First-principles data

[r²SCAN] TiAg2Al5 (I4/mmm): energy of formation = -0.21 eV per atom
[r²SCAN] CaIr2Al2 (I4/mmm): energy of formation = -0.81 eV per atom
[r²SCAN] Zr3Al (Pm-3m): energy of formation = -0.31 eV per atom
[HSE] Mg2Al2O5 (C2/m): energy of formation = -2.97 eV per atom
[r²SCAN] PbO2 (Pnma): energy of formation = -0.87 eV per atom [experimental value: PbO2 (tetragonal, P42/mnm): formation enthalpy = -277 kJ/mol]
[r²SCAN] La8Rh7 (P-3m1): energy of formation = -0.77 eV per atom
[r²SCAN] Zr5CN4 (I4/m): energy of formation = -1.78 eV per atom
[HSE] Sr8PbZn15O24 (Pmm2): energy of formation = -1.84 eV per atom
[HSEsol] Mg16TcSb7N24 (Pm): energy of formation = -0.48 eV per atom
[r²SCAN] Mn2FeN3 (P-3m1): energy of formation = -0.40 eV per atom
[r2SCAN+rVV10] HgZn2Te3 (Imm2): energy of formation = -0.41 eV per atom
[r²SCAN] Ti3TaAl8 (Imm2): energy of formation = -0.42 eV per atom